Computed values

niobium molybdenum arsenide (NbMoAs₂) (Pc) by r²SCAN -> mean distance from Mo to its 6 nearest neighbours 2.587 Å